Simulation summary

MACE-MPA-0 (machine-learned potential) run on PtNiGeSi (Pmc2₁, no. 26), (010)-oriented surface, 11.9 Å slab finished: specific surface energy = 1.52 J/m^2
HSE06@PBE run on ordered MoSe₀.₂₅Te₁.₇₅ (P3m1, no. 156) finished: calculated widest gap in the density of states around EF = 0.926 eV, calculated occupied-unoccupied gap = 0.926 eV
DFT-PBEsol run on HfS₂ (P6₃/mmc, no. 194), freestanding sheet, 1 ML finished: VBM depth below vacuum = 7.04 eV
HSE06@PBE run on ordered Hf₀.₅Zr₀.₅O₂ (I4̄m2, no. 119) finished: calculated energy band gap = 5.98 eV
MACE-MPA-0+D3(BJ) (machine-learned potential) run on Bi₂SeSCl₂ (Pmc2₁, no. 26) (remark: doubtful: it relaxed to a cell whose proportions differ from the given one's by over 8%) finished: arithmetic mean of the Voigt and Reuss shear moduli = 9.42 GPa, Hill Young's modulus EH = 25.19 GPa, highest zone-center phonon frequency of the computed cell = 269.9 1/cm, mixing enthalpy with respect to Pnma BiSCl and Pnma BiSeCl = 8.742 meV atom⁻¹, Poisson's ratio (Voigt–Reuss–Hill average) = 0.337
DFT-PBE run on Ga₄PAs₂Sb (P3m1, no. 156), As(Ga)⁰ (next to 3 As and 1 P), pure-element reservoirs, 32-atom supercell finished: E_form = 1.84 eV
PBEsol+U run on Ba₂SrHfTi₂O₉ (Cmmm, no. 65) (remark: doubtful) finished: hole effective mass (harmonic mean over directions) = 1.146 mₑ
DFT (r2SCAN) run on B3 AlSb, (110)-oriented surface, 10.9 Å slab finished: calculated energy band gap = 0.82 eV [experimental value: bulk AlSb (F-43m): band gap 1.63 eV (300 K, bulk)]
DFT-PBE run on P2Te3 (Pnma) finished: unit-cell parameter a = 10.76 Å, unit-cell parameter b = 3.893 Å, cell parameter along the c axis = 13.50 Å, mass density = 5.224 g/cm3, nearest-neighbor distance averaged over all atoms = 2.559 Å, minimum nearest-neighbour distance = 2.541 Å
PBEsol+D3 run on zinc-blende BP (F-43m), (110) surface, 12.8 Å film (remark: doubtful: it includes the strain energy of another functional's geometry) finished: specific surface energy = 2.47 J/m^2
PW91 run on MgHfO₃ (R3c, no. 161) finished: calculated widest gap in the density of states around EF = 5.341 eV, calculated occupied-unoccupied gap = 5.341 eV
DFT (r2SCAN) run on Li₂ZrTeO₆ (R3, no. 146), Hg(Li) (site 1 of 2), site fraction 1/8 finished: unit-cell parameter a = 5.251 Å, cell parameter along the c axis = 14.01 Å, average distance from the dopant site to its 3 nearest neighbors = 2.177 Å, atomic volume change ΔΩ/Ω0 = 4.428 %
PBE+D3(BJ) run on MoSTe (Cm) finished: mean layer spacing = 6.647 Å
PBE+D3(BJ) run on WSeS (C2/m, no. 12) finished: unit-cell parameter a = 25.64 Å, unit-cell parameter b = 3.216 Å, cell parameter along the c axis = 5.557 Å, mass density = 8.719 g/cm3, nearest-neighbor distance averaged over all atoms = 2.447 Å, average nearest-neighbor distance around W (CN = 6) = 2.471 Å
DFT (LDA) run on wurtzite ZnS (P63mc), (10-10) surface, 13.1 Å film finished: VBM depth below vacuum = 6.18 eV [experimental value: ZnS (phase not stated): ionisation energy 7.5 eV]
hybrid DFT (HSE06) run on Ga₂AlAs₃ (P3m1, no. 156), (112̄0)-oriented surface, 4.0 Å slab finished: calculated energy band gap = 2.36 eV
MACE-MPA-0 (machine-learned potential) run on HfSn2GeO8 (P2/m) finished: arithmetic mean of the Voigt and Reuss shear moduli = 95.57 GPa, Hill Young's modulus EH = 245.0 GPa, highest zone-center phonon frequency of the computed cell = 734.6 1/cm, mixing enthalpy with respect to P2/m HfSn₃O₈ and P2/m HfGe₃O₈ = 19.76 meV atom⁻¹
DFT-PBEsol run on ordered Sc₀.₆In₀.₄N (C2/m, no. 12) finished: minimum nearest-neighbour distance = 2.197 Å
DFT (r2SCAN) run on AlTaO₄ (Pbcn, no. 60), (010)-oriented surface, 5.6 Å slab finished: calculated minimum direct energy gap = 5.119 eV
HSE06+D3(BJ) run on ordered Mg₀.₅Zn₀.₅O (P3m1, no. 156), (112̄0)-oriented surface, 9.9 Å slab finished: EA = 3.23 eV
DFT-PBE run on NaCaLaI₆ (P312, no. 149) finished: hole effective mass (harmonic mean over directions) = 0.871 mₑ, arithmetic mean of the Voigt and Reuss shear moduli = 7.11 GPa, Hill Young's modulus EH = 18.64 GPa, single-crystal elastic constant C11 = 24.40 GPa, single-crystal elastic constant C12 = 12.09 GPa
DFT (r2SCAN) run on ZrV₂CN₂ (P3m1, no. 156), S(N) (next to 3 V and 3 Zr), S doping level: 25% finished: unit-cell parameter a = 3.106 Å, cell parameter along the c axis = 7.792 Å, average distance from the dopant site to its 6 nearest neighbors = 2.601 Å, atomic volume change ΔΩ/Ω0 = 9.231 %
DFT-PBE run on ordered Cd₀.₅Zn₀.₅Se (P3m1, no. 156), (112̄0)-oriented surface, 8.1 Å slab finished: EA = 3.73 eV
DFT-PBEsol run on Mo2AsP (Pmn21), (100) surface, 8.2 Å film finished: work function φ = 4.44 eV
DFT (r2SCAN) run on RbSrCO3F (P-6m2), (11-20) surface, 13.2 Å film finished: nearest-neighbor distance averaged over all atoms = 1.842 Å, height difference between the highest and lowest nuclei in the film = 12.67 Å, minimum nearest-neighbour distance = 1.263 Å
DFT-PBE run on CaCu2O3 (Pmmn), neutral O vacancy (4-fold site), 24-atom cell, from the pure elements finished: E_form = 2.65 eV
DFT (r2SCAN) run on FeB-type MnB (Pnma, no. 62) finished: density of states within about 0.2 eV of the Fermi energy = 0.209 states/eV per atom, degree of spin polarisation around EF = -10.32 %, max. atomic spin moment ms = 2.214 Bohr magnetons
revPBE run on Ge₂SiN₄ (R3m, no. 160), C(N) (site 4 of 4), C doping level: 12.5% (remark: doubtful) finished: total magnetic moment per cell = 0.256 Bohr magnetons, max. atomic spin moment ms = 0.047 Bohr magnetons
DFT-PBEsol run on ordered Zr₀.₅Ti₀.₅Si₂ (Amm2, no. 38), (010)-oriented surface, 5.4 Å slab finished: work function φ = 4.44 eV
DFT-PBE run on Cu2Sb-type MnAlGe finished: density of states within about 0.2 eV of the Fermi energy = 0.498 states/eV per atom, degree of spin polarisation around EF = -38.90 %, max. atomic spin moment ms = 1.817 Bohr magnetons [experimental value: ordered moment 1.7 μB (Cu2Sb type, for Mn, M(I) site)]
PBE+D3 run on CdHgSeTe (P3m1, no. 156), (112̄0)-oriented surface, 11.4 Å slab finished: VBM depth below vacuum = 5.25 eV
PBE+D3(BJ) run on BaCdPF (P4/nmm, no. 129), (100)-oriented surface, 10.9 Å slab (remark: doubtful: it includes the strain energy of another functional's geometry) finished: specific surface energy = 0.87 J/m^2